{"formula": "a-InGaZnO4 at a low density of 5.24 g/cm³", "case": "O atom (bonded to 2 In and 1 Zn; 3.96 Å from the defect) at interstitial H (charge +1; as a hydroxyl; nearest metals Zn at 2.7 Å, Zn at 2.7 Å, Zn at 2.7 Å, Zn at 3.5 Å and In at 3.8 Å)", "xc": "HSE06 on r2SCAN geometries", "remark": "such values missed their lab check; a learned potential made the glass", "quadrupole coupling C_Q of ¹⁷O [MHz]": 3.95}
{"formula": "gas-phase formation of AlH(C2H5)(CH3) and Al(C2H5)2(CH3) from AlH(CH3)2 and Al(C2H5)3 via ligand exchange", "xc": "ωB97X-D3(BJ)", "reaction entropy at 298 K and 1 bar [J/(mol K)]": 18.4, "zero-point contribution to the reaction enthalpy [kJ/mol]": 0.4}
{"formula": "the reaction SiH2OC(CH3)(CHC(CH3)(O))* → acac* + SiH2* on Ru(0001)", "case": "acac: acetylacetonate", "xc": "rev-vdW-DF2", "remark": "this method missed its lab check", "activation barrier from the adsorbed reactant [eV]": 0.58}
{"formula": "clean GaP(001) with the (2×4) mixed-dimer reconstruction", "case": "reaction PH3(g) → PH2* + H* (dissociative adsorption; PH2 goes to the Ga atom and H to the P atom) at the two atoms of one dimer (bare Ga and bare P), 2.36 nm² slab cell", "xc": "transition-state theory on RPBE//r2SCAN+rVV10", "remark": "r2SCAN+rVV10 missed its lab check on barriers", "log10 of the rate of crossing the barrier in s⁻¹ (from the gas at 1 Torr, per free site, 400 °C)": -2.4, "log10 of the rate of crossing the barrier in s⁻¹ (from the gas at 1 Torr, per free site, 550 °C)": -1.4, "log10 of the rate of crossing the barrier in s⁻¹ (from the gas at 1 Torr, per free site, 700 °C)": -0.7, "log10 of the rate constant of crossing the barrier in s⁻¹ (from the adsorbed state, 400 °C)": 6.0, "log10 of the rate constant of crossing the barrier in s⁻¹ (from the adsorbed state, 550 °C)": 7.2}
{"formula": "wurtzite AlN with 6.25% Zn and 2.08% W on the cation sublattice", "case": "stress-free, Al44Zn3WN48 SQS supercell, one configuration", "xc": "r2SCAN+rVV10", "static permittivity perpendicular to c (at fixed strain)": 8.24, "static permittivity along c (at fixed strain)": 10.09}
{"formula": "an isolated pair of neutral As and Br atoms", "case": "lowest electronic state found, the interaction energy over the bare nuclei's repulsion", "xc": "scalar-relativistic r2SCAN", "remark": "not checked against measurements", "screening function (2 Å apart)": -0.000241, "screening function (2.2 Å apart)": -0.000379}
{"formula": "isolated system of one neutral osmium atom and one neutral bismuth atom", "case": "lowest electronic state found, relative to the separated-atom limit", "xc": "scalar-relativistic ωB97M-V", "remark": "not checked against measurements; lacks spin-orbit coupling, which matters here", "interaction energy (1.2 Å apart) [eV]": 157.8, "interaction energy (1.3 Å apart) [eV]": 103.4, "interaction energy (1.4 Å apart) [eV]": 67.80, "interaction energy (1.5 Å apart) [eV]": 43.99, "interaction energy (1.6 Å apart) [eV]": 28.39, "interaction energy (1.8 Å apart) [eV]": 9.804}
{"formula": "Ruddlesden-Popper-type Sr4Ti3O10", "case": "(001) film at +2% biaxial strain, space group Aea2, the ideal Ruddlesden-Popper cell's axes a ≤ b, single domain at 0 K and fixed strain", "xc": "r2SCAN+rVV10 with PBEsol's Born charges and ε∞", "remark": "this method missed its lab check; the cell is polar, so this may be a frozen ferroelectric's response", "lowest principal static permittivity": 29.3, "middle principal static permittivity": 65.8, "highest principal static permittivity": 121}
{"formula": "bare RuAl(110)", "case": "surface Al atom (bonded to 6 Ru and 4 Al, and to Al of the adsorbate; 0.1 Å below the adsorbate-free surface's top heavy atom) beside intact adsorbed AlMe3, coverage 1.00 per nm²", "xc": "RPBE ΔSCF on r2SCAN+rVV10 geometries", "remark": "its lab check passed, but had no case like this; its calibration, in a metal, may not carry over", "core-level Al 2p3/2 binding energy (from the Fermi level, calibrated to one measured line) [eV]": 71.83}
{"formula": "fcc Al(111) with one adsorbed F atom per cell", "case": "111 Å² surface cell", "xc": "r2SCAN + Boltzmann transport", "remark": "this method missed its lab check", "diffuseness 1 - p of electron scattering (share of drift momentum lost, 0 if specular)": 0.494, "added resistivity times thickness per surface of a thick film [μΩ cm nm]": 4.67, "diffuse-scattering cross-section per defect [Å²]": 1.9, "rise in resistivity times thickness over the clean surface's, scaled to one defect per nm² [μΩ cm nm]": 0.18}
{"formula": "SiMe2(NMe2)2 adsorbed on bare Rh(111)", "case": "intact molecule, surface coverage 1.01 nm^-2", "xc": "vdW-DF2", "remark": "the same calculation in r2SCAN+rVV10 missed its lab check", "adsorption energy (negative if bound) [eV]": -0.99}
{"formula": "beta-Si3N4 (0001) surface, 6.0 NH2/nm² + 6.0 NH/nm²", "case": "reaction N-H* + N-SiH2I* → (N)2SiH2* + HI (later ligand exchange; following N-H* + SiH2I2 → N-SiH2I* + HI; the grafted Si is bonded to one NH of the surface), 1.50 nm² slab cell", "xc": "ωB97M-V//r2SCAN+rVV10", "remark": "r2SCAN+rVV10 missed its lab check on barriers", "activation barrier [eV]": 0.66, "reverse barrier (from the adsorbed products) [eV]": 0.68, "overall barrier (largest rise from any state to a later one, desorption included) [eV]": 0.97}